{"compound": "orthorhombic Te2Se", "space_group": "P21212", "system": "temperature: 300, bands: hse06, carriers: holes, doping: 19", "method": "r²SCAN's bands fitted to HSE06's (with spin-orbit coupling)", "electronic band gap used (HSE06 hybrid functional, spin-orbit effects included) [eV]": 1.62}
{"compound": "rhombohedral InScSe2", "space_group": "R-3m", "system": "temperature: 600, bands: hse06, carriers: electrons, doping: 19", "method": "r²SCAN's bands fitted to HSE06's (with spin-orbit coupling)", "electronic band gap used (HSE06 hybrid functional, spin-orbit effects included) [eV]": 0.44}
{"compound": "BiS2", "space_group": "C2/m", "method": "r²SCAN's bands fitted to HSE06's (with spin-orbit coupling)", "electronic band gap used (HSE06 hybrid functional, spin-orbit effects included) [eV]": 1.23}
{"compound": "Cd2AsP", "space_group": "P21/c", "system": "temperature: 900, bands: hse06, carriers: electrons, doping: 19", "method": "r²SCAN's bands fitted to HSE06's (with spin-orbit coupling)", "electronic band gap used (HSE06 hybrid functional, spin-orbit effects included) [eV]": 0.89}
{"compound": "orthorhombic Sn4GaInK2", "space_group": "P212121", "method": "r²SCAN's bands fitted to HSE06's (with spin-orbit coupling)", "electronic band gap used (HSE06 hybrid functional, spin-orbit effects included) [eV]": 0.82}
{"compound": "Mg3SbAs", "space_group": "P3m1", "system": "temperature: 600, bands: hse06, carriers: electrons, doping: 19", "method": "r²SCAN's bands fitted to HSE06's (with spin-orbit coupling)", "electronic band gap used (HSE06 hybrid functional, spin-orbit effects included) [eV]": 0.93}
{"compound": "monoclinic CuLa3O6", "space_group": "P2/m", "method": "r²SCAN's bands fitted to HSE06's (with spin-orbit coupling)", "electronic band gap used (HSE06 hybrid functional, spin-orbit effects included) [eV]": 2.28}
{"compound": "rhombohedral Ge3Ir2Te3", "space_group": "R-3", "system": "temperature: 300, bands: hse06, carriers: holes, doping: 19", "method": "r²SCAN's bands fitted to HSE06's (with spin-orbit coupling)", "electronic band gap used (HSE06 hybrid functional, spin-orbit effects included) [eV]": 0.90}
{"compound": "trigonal CuLuTe2", "space_group": "P3m1", "system": "temperature: 900, bands: hse06, carriers: electrons, doping: 19", "method": "r²SCAN's bands fitted to HSE06's (with spin-orbit coupling)", "electronic band gap used (HSE06 hybrid functional, spin-orbit effects included) [eV]": 1.01}
{"compound": "AgScTe2", "space_group": "C2/m", "method": "r²SCAN's bands fitted to HSE06's (with spin-orbit coupling)", "electronic band gap used (HSE06 hybrid functional, spin-orbit effects included) [eV]": 0.70}
{"compound": "CuAgAsP3", "space_group": "P21/c", "method": "r²SCAN's bands fitted to HSE06's (with spin-orbit coupling)", "electronic band gap used (HSE06 hybrid functional, spin-orbit effects included) [eV]": 1.01}
{"compound": "monoclinic Cd2Mg2Te3Se", "space_group": "C2", "method": "r²SCAN's bands fitted to HSE06's (with spin-orbit coupling)", "electronic band gap used (HSE06 hybrid functional, spin-orbit effects included) [eV]": 2.10}
{"compound": "rhombohedral CaGe3Te4", "space_group": "R3m", "system": "temperature: 600, bands: hse06, carriers: holes, doping: 19", "method": "r²SCAN's bands fitted to HSE06's (with spin-orbit coupling)", "electronic band gap used (HSE06 hybrid functional, spin-orbit effects included) [eV]": 0.96}
{"compound": "monoclinic ZnCu2SiTe3S", "space_group": "Cm", "method": "r²SCAN's bands fitted to HSE06's (with spin-orbit coupling)", "electronic band gap used (HSE06 hybrid functional, spin-orbit effects included) [eV]": 1.02}
{"compound": "tetragonal Cu2AgPSe4", "space_group": "I-42m", "system": "temperature: 600, bands: hse06, carriers: holes, doping: 19", "method": "r²SCAN's bands fitted to HSE06's (with spin-orbit coupling)", "electronic band gap used (HSE06 hybrid functional, spin-orbit effects included) [eV]": 1.22}
{"compound": "cubic BiSr2I", "space_group": "Fd-3m", "system": "temperature: 900, bands: hse06, carriers: electrons, doping: 19", "method": "r²SCAN's bands fitted to HSE06's (with spin-orbit coupling)", "electronic band gap used (HSE06 hybrid functional, spin-orbit effects included) [eV]": 1.01}
{"compound": "AuAsTe", "space_group": "C2/c", "system": "temperature: 600, bands: hse06, carriers: electrons, doping: 19", "method": "r²SCAN's bands fitted to HSE06's (with spin-orbit coupling)", "electronic band gap used (HSE06 hybrid functional, spin-orbit effects included) [eV]": 0.58}
{"compound": "rhombohedral SbSiTe3", "space_group": "R-3", "system": "temperature: 600, bands: hse06, carriers: electrons, doping: 19", "method": "r²SCAN's bands fitted to HSE06's (with spin-orbit coupling)", "electronic band gap used (HSE06 hybrid functional, spin-orbit effects included) [eV]": 0.66}
{"compound": "SnGeSe2", "space_group": "P21/c", "system": "temperature: 600, bands: hse06, carriers: electrons, doping: 19", "method": "r²SCAN's bands fitted to HSE06's (with spin-orbit coupling)", "electronic band gap used (HSE06 hybrid functional, spin-orbit effects included) [eV]": 1.22}
{"compound": "cubic TaCu3Te4", "space_group": "P-43m", "system": "temperature: 900, bands: hse06, carriers: electrons, doping: 19", "method": "r²SCAN's bands fitted to HSE06's (with spin-orbit coupling)", "electronic band gap used (HSE06 hybrid functional, spin-orbit effects included) [eV]": 1.65}
{"compound": "zinc blende AlSb", "system": "temperature: 600, bands: hse06, carriers: electrons, doping: 19", "method": "r²SCAN's bands fitted to HSE06's (with spin-orbit coupling)", "electronic band gap used (HSE06 hybrid functional, spin-orbit effects included) [eV]": 1.56}
{"compound": "orthorhombic AlNaSb4", "space_group": "Pnma", "system": "temperature: 600, bands: hse06, carriers: electrons, doping: 19", "method": "r²SCAN's bands fitted to HSE06's (with spin-orbit coupling)", "electronic band gap used (HSE06 hybrid functional, spin-orbit effects included) [eV]": 0.52}
{"compound": "YAgCu4O8", "space_group": "I-4", "system": "temperature: 900, bands: hse06, carriers: electrons, doping: 19", "method": "r²SCAN's bands fitted to HSE06's (with spin-orbit coupling)", "electronic band gap used (HSE06 hybrid functional, spin-orbit effects included) [eV]": 1.22}
{"compound": "orthorhombic AlLa3Te6", "space_group": "Cmc21", "system": "temperature: 900, bands: hse06, carriers: holes, doping: 19", "method": "r²SCAN's bands fitted to HSE06's (with spin-orbit coupling)", "electronic band gap used (HSE06 hybrid functional, spin-orbit effects included) [eV]": 1.63}
{"compound": "rhombohedral Sc2CuAgTe4", "space_group": "R3m", "system": "temperature: 900, bands: hse06, carriers: electrons, doping: 19", "method": "r²SCAN's bands fitted to HSE06's (with spin-orbit coupling)", "electronic band gap used (HSE06 hybrid functional, spin-orbit effects included) [eV]": 0.69}
{"compound": "orthorhombic GeSbS", "space_group": "Pnna", "system": "temperature: 600, bands: hse06, carriers: electrons, doping: 19", "method": "r²SCAN's bands fitted to HSE06's (with spin-orbit coupling)", "electronic band gap used (HSE06 hybrid functional, spin-orbit effects included) [eV]": 2.14}
{"compound": "Ag2HgSiTe4", "space_group": "I-4", "system": "temperature: 300, bands: hse06, carriers: electrons, doping: 19", "method": "r²SCAN's bands fitted to HSE06's (with spin-orbit coupling)", "electronic band gap used (HSE06 hybrid functional, spin-orbit effects included) [eV]": 0.88}
{"compound": "tetragonal Bi2Ba4Te", "space_group": "I-42d", "system": "temperature: 900, bands: hse06, carriers: electrons, doping: 19", "method": "r²SCAN's bands fitted to HSE06's (with spin-orbit coupling)", "electronic band gap used (HSE06 hybrid functional, spin-orbit effects included) [eV]": 0.95}
{"compound": "monoclinic In6S7", "space_group": "P21/m", "method": "r²SCAN's bands fitted to HSE06's (with spin-orbit coupling)", "electronic band gap used (HSE06 hybrid functional, spin-orbit effects included) [eV]": 0.81}
{"compound": "Ag2BeGeTe4", "space_group": "I-4", "system": "temperature: 900, bands: hse06, carriers: holes, doping: 19", "method": "r²SCAN's bands fitted to HSE06's (with spin-orbit coupling)", "electronic band gap used (HSE06 hybrid functional, spin-orbit effects included) [eV]": 0.85}
{"compound": "monoclinic Ni2Tl2O7", "space_group": "C2", "method": "r²SCAN's bands fitted to HSE06's (with spin-orbit coupling)", "electronic band gap used (HSE06 hybrid functional, spin-orbit effects included) [eV]": 2.39}
{"compound": "orthorhombic HfCuTlTe3", "space_group": "Pnma", "method": "r²SCAN's bands fitted to HSE06's (with spin-orbit coupling)", "electronic band gap used (HSE06 hybrid functional, spin-orbit effects included) [eV]": 0.47}